| Formula | Symmetry | System | Theory | Vacuum work function [eV] |
|---|---|---|---|---|
| ScNbRuRh | F-43m | (110) surface, 6.7 Å film | GGA-PBEsol | 4.29 |